Calculated properties

Q: What does DFT (r2SCAN) give for the (110) facet of tetragonal GaO₆Sr₂Ta (I4/m)?
A: The surface energy γ is 1.38 J m-2.

Task: estimate the hybrid DFT (HSE06) result for hexagonal LiNbO₂ (P6₃/mmc).
Answer: calculated direct gap Eg^dir 2.53 eV and calculated band gap in the presence of spin-orbit coupling 2.45 eV

Task: estimate the DFT (r2SCAN) result for Hf3Al (Pm-3m).
Answer: ΔHf -0.24 eV atom⁻¹

Task: estimate the r2SCAN, harmonic result for Hf2V3Re (P63/mmc).
Answer: min ω_opt(Γ) (r2SCAN, < 0 if imaginary) 90 cm^-1, r2SCAN wavenumber of the highest optical mode at Γ excluding the non-analytical term 318 cm^-1, lowest cell-doubling phonon frequency (r2SCAN, negative if imaginary) 45 cm^-1, r2SCAN imaginary soft-mode frequency (most negative value, 0 if none) 0 cm^-1, maximum phonon energy ħω_max (r²SCAN) 318 cm^-1 and mean vibrational frequency from the r²SCAN functional 174 cm^-1

Q: What does r2SCAN+rVV10 give for the (0001) facet of hexagonal La₅SeSn₃ (P6₃/mcm)?
A: The work function φ is 2.79 eV.

Q: What does r2SCAN+rVV10 give for the (010) facet of orthorhombic InNb₂S₄Sn (Pmm2)?
A: The surface energy γ is 0.55 J m-2.

Q: What does r2SCAN+rVV10 give for the (112) surface of Ac2MgHfSe6 (P21/c)?
A: The surface energy γ is 0.77 J m-2.

Task: estimate the DFT (r2SCAN) result for trigonal NiPt₂ (P3̄m1).
Answer: mass per unit volume 17.59 g/cm3, decomposition energy ΔEd (compound minus competing phases) -19 meV/atom, cohesive energy Ec 5.47 eV atom⁻¹ and density of states at the Fermi level 0.49 per eV per atom

Task: estimate the r2SCAN+rVV10 result for tetragonal Al₂Ir₄Sb₃Ta₃ (P4/mmm).
Answer: magnetic moment per atom 0.00 Bohr magnetons per atom

Experimentally, InS (orthorhombic, Pnnm) has a band gap of 1.9 eV.
Q: What does r2SCAN+rVV10 give for hexagonal InS (P6₃/mmc)?
A: The calculated band-gap energy is 1.23 eV.

Task: estimate the r2SCAN+rVV10 result for cubic CdTe₂ (Pa3̄).
Answer: volume per atom 30.8 Å³/atom

Q: What does r2SCAN+rVV10 give for orthorhombic Ba₂GeSr₂Te₂ (Fdd2)?
A: The mass per unit volume is 5.03 g/cm3, the decomposition energy ΔEd (compound minus competing phases) is 59 meV/atom and the cohesive energy Ec is 3.91 eV atom⁻¹.

Q: What does a search for surface states (r2SCAN+rVV10) give for orthorhombic AlMg₆SbTe₇Zn (Pmn2₁)?
A: The calculated extent of unoccupied surface states into the band gap is 0.13 eV, the calculated energy by which filled surface states extend into the bandgap is 0.02 eV and the calculated total in-gap energy width of surface states is 0.15 eV.

Q: What does DD-r2SCANH give for 6H-CSi (P6₃mc)?
A: The minimum direct energy gap less the fundamental gap with the dielectric-dependent hybrid DD-r²SCANH is 1.21 eV.

Task: estimate the DFT (r2SCAN) result for Ge2Ta9S6 (P-62m).
Answer: ΔHf -0.76 eV atom⁻¹

Task: estimate the DFT (r2SCAN) result for tetragonal NaNb₄S₄Ta₆ (P4/mmm).
Answer: B0 74 GPa